Calculated properties

RPBE ΔSCF on r²SCAN+rVV10 geometries predicts that a Ru atom (in C14H17Ru; bonded to 7 C, and to 3 Ta of the surface) of reacted Ru(EtCp)2 (split into C14H17Ru (on Ta) and H (on Ta)) on clean Ta(110) (surface coverage 0.81 nm⁻²) (remark: not checked against measurements; other products may be lower; less sure for a transition metal in a compound) has a core-level Ru 3d5/2 binding-energy shift (relative to Ru bonded to 10 C in gaseous Ru(EtCp)2, after adding the adsorbate-free surface's work function) of -1.05 eV.

r²SCAN+rVV10 gives the reaction Ta-O + H2S → Ta-SH + H-O of one molecule with one Ta-O bond in a-Ta₂O₅ (one typical bond, r = 1.87 Å, θ(Ta–O–Ta) = 135°, nearest neighbors of attacked Ta: 6 O, of leaving O: 2 Ta) (remark: this method missed its lab check on reaction energies; a learned potential made the glass; other bonds change too; the search is unsure in glasses with a metal; the molecule splits at another bond first; the attacked bond doesn't fully break) a Δ_rG at 25 °C and gas partial pressures of 1 bar each of 2.06 eV, a Δ_rG at 400 °C and gas partial pressures of 1 bar each of 2.76 eV and a Δ_rG at 900 °C and gas partial pressures of 1 bar each of 3.65 eV.

harmonic transition-state theory on rev-vdW-DF2 predicts that SiH₃Cl(ads) → SiH₃(ads) + Cl(ads) on Si-terminated NbSi₂(10-12), CH₃-precovered at 7.8 nm⁻² (lateral cell area: 1.53 nm²) (remark: this method missed its lab check on clean surfaces' barriers; the barrier may be too high, as the path starts above the reactants' lowest state; the surface itself rearranges; the layer rearranges into a higher form than its reference, and a lower one may exist; may include a further rebuilding of the surface; the barrier may be too low, as DFT didn't follow the whole path) has a log10(reaction probability per collision from the gas) at 300 °C, site blocking by the layer ignored of -8.8.

PBEsol on HSE06 geometries predicts that a Sc dopant on a Zr site neighboring a Sc dopant on a Zr site in monoclinic ZrO₂ (charge -1, spin 1/2, about C1 symmetry, nucleus: Sc with 7 O at 2.06 to 2.35 Å, part of the defect, 2.19 Å from the atom with the most spin) (remark: not checked against measurements; this charge is never the stable one) has a scandium-45 quadrupole coupling constant (QCC) of -10.4 MHz.

ωB97M-V/SMD//B3LYP-D4 predicts that the aqueous cleavage of the Si-N bond of SiF3-N(CH3)2 (a cluster model of SiCN) by H3PO4 (3 further explicit waters, etchant at 1 mol/L, associative path) (remark: this method missed its lab check) has a ΔG of the product complex vs. separated reactants (25 °C) of -101.8 kJ mol⁻¹.

r²SCAN+rVV10 gives indium and lanthanum co-doped AlN, hexagonal BN-like polymorph with planarity enforced, 4.17% and 4.17% of cation sites respectively (no applied stress, one SQS realization with cell contents Al₄₄In₂La₂N₄₈) an effective coordination number of aluminum of 4.4, an average bond length l_av of Al of 1.948 Å, an effective coordination number of indium of 4.8, an average bond length l_av of In of 2.158 Å, an effective coordination number of lanthanum of 4.9 and an average bond length l_av of La of 2.300 Å.

RPBE on rescaled PBEsol geometries predicts that a free-standing (111) nanofilm (thickness 0.68 nm) of Pt [Fm-3m] (slab of 3 atomic layers, ordered N adlayer (7.5 atoms/nm²) on the top surface, 300 K, transport along [1-21]) (remark: not checked against measurements) has a ballistic conductance per width G/W at -0.2 eV relative to the Fermi level of 10.4 G₀/nm, a ballistic conductance per width G/W at -0.1 eV relative to the Fermi level of 10.4 G₀/nm, a ballistic conductance per width G/W at +0.1 eV relative to the Fermi level of 8.15 G₀/nm and a ballistic conductance per width G/W at +0.2 eV relative to the Fermi level of 7.65 G₀/nm.

r²SCAN ΔSCF on r²SCAN+rVV10 geometries predicts that a surface Al atom (bonded to 3 O, and to C of the adsorbate; 0.4 Å above the adsorbate-free surface's top heavy atom) beside intact adsorbed AlMeCl2 on bare α-Al2O3(0001) (coverage 0.73 per nm²) (remark: its lab check passed, but had no case like this) has an Al 2p3/2 core-level shift with respect to the substrate line of 0.37 eV, an initial-state component of the Al 2p3/2 binding energy shift with respect to the substrate line of 0.10 eV and an Al 2p3/2 core-level shift from the substrate line (final-state part only) of 0.27 eV.

HSE06-D3(BJ)//r²SCAN+rVV10 predicts that the reaction O-H* + FeCp2 → O-Fe(C5H5)* + CpH (first ligand exchange) on hydroxylated monoclinic HfO2(-111), with 2.3 terminal OH and 2.3 bridging OH per nm² (1.31 nm² cell) (remark: r2SCAN+rVV10 missed its lab check on barriers; a spin crossing wasn't calculated; its electronic state is in doubt; the path was followed in a higher electronic state) has a forward activation energy, maximum minimum-to-transition-state rise of 1.90 eV, a TS energy vs. separated reactants of 0.97 eV, a backward barrier, largest climb from a minimum to a saddle of 0.53 eV and an overall barrier height, largest energy difference between any state and a later, higher one, counting desorption of 1.90 eV.

PBEsol on HSE06 geometries predicts that a substitutional Ge atom neighboring a substitutional Au atom in c-Si (charge +1, spin 1, about Cs symmetry, nucleus: Si with 4 Si at 2.35 to 2.36 Å, 5.94 Å from the atom with the most spin, mean of 4 alike) (remark: the ground state is unsure) has a spin-up minus spin-down electron count in the atom's Voronoi cell of 0.032 electrons.

rev-vdW-DF2 gives CH2C adsorbed on Al/Rh-terminated RhAl(110) precovered with 15.8 Al per nm² (1.01 nm² cell) (remark: this method missed its lab check on clean surfaces; the surface itself rearranges) a reaction energy of formation from gaseous CH₄ and gaseous H₂ of 2.16 eV and a change in adsorbate binding energy from the clean surface (positive = weakened, negative = strengthened) of -0.48 eV.

DFT-HSE06 predicts that a Ti dopant on a Hf site neighboring an Al dopant on a Si site in HfSiO₄ [I4₁/amd] (charge 0, spin 1/2, about Cs symmetry, nucleus: O with 1 Al at 1.83 Å, 1 Ti at 2.12 Å and 1 Hf at 2.41 Å, with the most spin) has a ¹⁷O HFC principal value A_ii (lowest in magnitude) of 76.5 MHz, a principal component of A(¹⁷O) with the second-largest magnitude of 78.8 MHz, an oxygen-17 hyperfine interaction tensor eigenvalue farthest from zero of -308 MHz and a core spin-polarisation contribution to A_iso(¹⁷O) of 109 MHz.

r²SCAN on HSE06 geometries gives an Os dopant on an In site in bixbyite In₂O₃ [Ia-3] (charge +1, spin 1, on the In site with 6 O at a mean 2.18 Å, about Ci symmetry, nucleus: O with 1 Os at 2.05 Å and 3 In at 2.19 to 2.26 Å, 2.05 Å from the atom with the most spin, mean of 2 alike) (remark: in a test radical the isotropic part was over 25% off the all-electron value) a ¹⁷O isotropic hyperfine coupling constant of -1.35 MHz and a ¹⁷O dipolar hyperfine coupling T (A∥ = a_iso + 2T) of -2.37 MHz.

binary-encounter-Bethe (BEB) theory on G0W0 levels//ωB97X-D3(BJ) predicts that gaseous GeCl3(NMe2) (name: trichloro(dimethylamino)germane) (remark: not checked against measurements) has a total ionisation cross section σ_ion for 10 eV electrons of 0.0568 Å², a total ionisation cross section σ_ion for 12 eV electrons of 0.339 Å², a total ionisation cross section σ_ion for 15 eV electrons of 2.59 Å², a total ionisation cross section σ_ion for 20 eV electrons of 7.58 Å², a total ionisation cross section σ_ion for 30 eV electrons of 14.6 Å² and a total ionisation cross section σ_ion for 50 eV electrons of 20.2 Å².

PBEsol on r²SCAN+rVV10 geometries gives a free-standing (101) film of 8 cation layers cut from polar orthorhombic (Pca21) Hf0.5Zr0.5O2 (polar axis c, Hf and Zr in alternate planes, with 3 NH3 taken up on each face per 37 Å² cell) (remark: not checked against measurements; it may have no barrier to the lower form; some molecules are loosely bound and turn easily; sensitive to the arrangement of H; only metastable) a vacuum level step across the film (positive-polarization side minus negative-polarization side) of -0.95 eV.

PBEsol on rescaled r²SCAN geometries gives an isolated [001] wire in vacuum, 0.86 nm in diameter, of PdSi [Pnma] (24 atoms/cell, cell formula Pd₁₂Si₁₂, 300 K, I ∥ wire axis) (remark: not checked against measurements; partly reconstructed from the ideal cut) a ballistic conductance of 2.11 G₀, a ballistic conductance per unit area of 0.286 ×10¹⁵ S/m², a per-area ballistic conductance ratio (G/A)/(G/A)_bulk of 0.617 and a σ/σ_bulk in the constant relaxation time approximation with τ = τ_bulk of 0.294.

HSE06 ΔSCF on r²SCAN+rVV10 geometries gives a C atom (bonded to 3 H, and to Al of the surface) of intact adsorbed InMe3 on partially F-terminated AlN(0001) (three F to every four top Al atoms) (surface coverage 1.00 nm⁻²) (remark: not checked against measurements; the slab has an unscreened polarization field; partly dissociated, with a bond stretched by over 18%; at best metastable, as a reacted form is lower; a bond of the surface opens) a ΔE_B(C 1s) relative to gas-phase TMIn (C bound to 3 H and In) of 0.08 eV.

DFT-r2SCAN predicts that a Cl dopant on a C site neighboring C on the Si site in 4H-SiC (minimum-energy configuration at every charge state) (remark: not checked against measurements) has a relaxation volume ΔV_rel of the +2 charge state, Fermi energy at the valence band edge of 2.5 Å³, a relaxation volume (charge state +2, electron reservoir at the CBM) of 3.2 Å³, a dE_f/dε_∥ ((001) biaxial strain, tension positive, charge state +2, E_F = E_VBM) of -187 meV/%, a minimum ∂E_form/∂ε over orientations, uniaxial tension along [100] with lateral relaxation, charge state +2, Fermi level at E_v of -117 meV/% and a maximum strain derivative of the defect formation energy over orientations, uniaxial tension along [100], charge state +2, Fermi level at the VBM of 10 meV/%.

ωB97M-V/C-PCM//B3LYP-D4 gives the aqueous cleavage of the Si-C bond of Si(OH)₃-C₆H₅ (a cluster model of a low-k film, as made or after a plasma) by water (direct reaction in pure water with 3 more waters included explicitly, no intermediate adduct) (remark: this method missed its lab check) an overall free-energy barrier ΔG‡ (25 °C, largest climb from the reactants or any earlier minimum) of 171.4 kJ mol⁻¹ and a log₁₀(k_TST/s⁻¹) per bond (pure H₂O, 25 °C) of -17.2.

LAK on r²SCAN geometries gives an O atom (bonded to 1 In and 3 Zn; 2.77 Å from the defect) at an O vacancy (charge 0; the missing O was bonded to 4 Zn; nearest metals Zn at 1.2 Å, Zn at 1.5 Å, Zn at 2.6 Å, Zn at 3.0 Å and Zn at 3.0 Å) in amorphous In-Zn oxide (In:Zn = 1:3) (remark: such values missed their lab check; a learned potential made the glass; it may ionize in a larger cell; includes a lasting rearrangement of the glass) a ¹⁷O NMR quadrupolar coupling parameter C_Q of 2.61 MHz.

DFT-r2SCAN predicts that Ti₅Si₃ [P6₃/mcm] (Mn₅Si₃ prototype, [10-10] tensile loading, all other stresses zero) has a strain perpendicular to both the pulling direction and [-12-10] at 15% axial extension of -1.7 % and a strain perpendicular to both the pulling direction and [-12-10] at 17.5% axial extension of -2.0 %.

r²SCAN ΔSCF on r²SCAN+rVV10 geometries gives an N atom (in C4H12NSi; bonded to 2 C and Si) of the adsorbed product of the step N-H* + SiH2(NEt2)2 → N-SiH2(NEt2)* + HNEt2 on (111)-oriented TiN with one NH on every N site of the next growth layer (surface coverage 1.08 nm⁻²) (remark: its lab check passed, but had no case like this; an idealized termination; the product may have lower forms) an initial-state component of the N 1s binding energy shift with respect to the substrate line of 0.02 eV.

transition-state theory with Eckart tunneling on CCSD(T)//ωB97X-D3(BJ) predicts that the protolytic elimination of H₂ from AlH(CH₃)₂ + CH₃SH to form Al(CH₃S)(CH₃)₂ in the gas phase (remark: the same calculation in ωB97M-V missed its lab check on rates; overstated, as the saddle lies below the reactants) has a log10 of the high-pressure-limit rate constant (cm³ molecule⁻¹ s⁻¹) at 100 °C of -15.0, a log10 of the high-pressure-limit rate constant (cm³ molecule⁻¹ s⁻¹) at 200 °C of -14.9, a log10 of the high-pressure-limit rate constant (cm³ molecule⁻¹ s⁻¹) at 300 °C of -14.8 and a log10 of the high-pressure-limit rate constant (cm³ molecule⁻¹ s⁻¹) at 400 °C of -14.7.

optB86b-vdW on r²SCAN geometries gives Zn diffusing by the vacancy mechanism in OsAl [Pm-3m] (Os-site species + V_Os pair, chemical-potential range cut off by elemental precipitation or spontaneous vacancies, stability against other compounds not imposed) (remark: the same calculation in r2SCAN missed its lab check; an upper bound; diffusion in real samples may be far faster) a diffusion activation energy at the equilibrium vacancy concentration under Os-rich conditions of 4.06 eV and a diffusion activation energy at the equilibrium vacancy concentration under Al-rich conditions of 3.32 eV.

r²SCAN-D4//ωB97X-D3(BJ) predicts that the gas-phase oxygen transfer Cu(acac) + N2O → CuO(acac) + N2 (acac: acetylacetonate) (remark: the same calculation in ωB97M-V missed its lab check on transition metals' reaction enthalpies) has a 298 K reaction enthalpy of -79.2 kJ mol⁻¹.

DFT-r2SCAN predicts that an O monovacancy neighboring an As dopant on a Ge site in rutile GeO₂ (charge state -1) (remark: such values missed their lab check) has an O 1s initial-state CLS (binding-energy scale, perfect-crystal reference) of one atom at a distance of 3.5 Å from the defect centre of -0.77 eV.

PBE0-D3(BJ)/SMD//B3LYP-D4 gives the cleavage of the Si–N bond by HF in water for the SiF₃-NHSi(CH₃)₃ cluster model of SiCN (with 3 extra explicit water molecules and 1 M etchant, via an associative route) (remark: this method missed its lab check) a TS4 free energy referenced to the infinitely separated reactants (Si–N bond rupture and H transfer, 25 °C) of 18.4 kJ mol⁻¹ and a ΔG of the product complex vs. separated reactants (25 °C) of -72.1 kJ mol⁻¹.

DFT-r2SCAN gives a Ga atom (bonded to 5 O; 3.34 Å from the defect) at an O vacancy holding two H (charge +2; as one H on metal and a hydroxyl; the missing O was bonded to 3 Ga; nearest metals Ga at 1.8 Å, Ga at 2.1 Å, Ga at 2.1 Å, Ga at 3.1 Å and Ga at 3.6 Å) in amorphous indium gallium oxide with an atomic In:Ga ratio of 1:5 (remark: not checked against measurements; a learned potential made the glass; without the cell's charged background, about 0.2 eV higher per unit of positive charge; with the core hole its sign may differ) an initial-state contribution to the Ga 1s binding energy shift from the average over Ga atoms in the defect-free film of -0.03 eV and a Ga 1s binding energy shift without final-state effects, relative to the same atom in the absence of the defect of 0.00 eV.

RPBE on r²SCAN geometries gives Ag on Ir's site in amorphous Ir45Ta55 (mean over sites) (remark: the same calculation in r2SCAN missed its lab check; a learned potential made the glass; only 2 sites gave a value; sites were chosen for an easy hop of the host's atom) a ΔE_a vs Ir self-diffusion, vacancy hop (barrier difference − binding) of -0.40 eV.

RPBE at r²SCAN's lattice gives Na on Ga's site in wurtzite GaN [P63mc] (charge -2, C3v symmetry) an average Na–N bond length over 4 bonds to the defect Na of 2.182 Å.

LAK on r²SCAN geometries predicts that a Zn atom (neighbours O at 1.99, 2.07, 2.11 and 2.49 Å; H at 1.72 Å; nearest metal Ga at 2.93 Å; 1.72 Å from the defect) at an O vacancy holding two H (charge +2; as one H on metal and a hydroxyl; the missing O was bonded to 1 In, 1 Ga and 1 Zn; nearest metals Ga at 2.1 Å, Zn at 2.2 Å, In at 2.7 Å, Ga at 2.8 Å and Zn at 3.1 Å) in amorphous In-Ga-Zn oxide (In:Ga:Zn = 1:4:1) (remark: such values missed their lab check; a learned potential made the glass) has a ⁶⁷Zn NQCC (C_Q) of 21.4 MHz and a quadrupolar asymmetry of 0.79.

DFT-PBEsol gives the band of the S-H stretch of hydrogen-bonded SH2 bonded to Zn (the higher in wavenumber of 2 such; one mode per cell) at the reacting site after the step S-H* + MoO2Cl2 → S-MoO2Cl* + HCl on H₂S/zb-ZnS(110) (one molecule per top-layer Zn, 1/3 dissociated into SH and H) (A_cell = 1.2 nm²) (remark: not checked against measurements; the product may have lower forms) a surface-normal component of the infrared intensity per cell of 29 km/mol.